## Y₂Mn₃P₂O₂ in #63
r²SCAN+rVV10 results
volume: 16 Å³/atom

## Na₂Be₅P₄ in #115
DFT (PBE) results
formation energy: -0.4 eV/atom

## Cs₃TaSe₄ in #217
HSEsol results
theoretical least direct gap: 3.06 eV
density: 4.67 g/cm³

## HfRhP in Pnma
DFT (r2SCAN) results
theoretical band gap: 0.0 eV

## TlMnF3 in Pm-3m
DFT (r2SCAN) results
density: 6.94 g/cm³
energy above competing phases: -25 meV/atom
cohesive energy: 4.13 eV/atom
measured: density 6.79 g/cm³ (cubic perovskite)

## CuGaI₂ in #140
r²SCAN+rVV10 results
theoretical band gap: 0.6 eV

## Rb₃NaTe in #221
DFT (PBE) results
formation energy: -0.5 eV/atom

## L12 MgAg₃
DFT (r2SCAN) results
formation energy: -0.1 eV/atom

## LuNi₃Ga₂ in #191
DFT (r2SCAN) results
volume: 14 Å³/atom

## Cr₂OSe₂ in #139
r²SCAN+rVV10 results
density: 5.20 g/cm³
energy above competing phases: 117 meV/atom
cohesive energy: 4.42 eV/atom

## Sr2Cu3O5 in Cmmm
DFT (r2SCAN) results
theoretical least direct gap: 0.99 eV

## beta-NaFeO2-type LiInSe₂
hybrid DFT (HSE06) results
theoretical band gap: 2.6 eV
measured: band gap 2.86 eV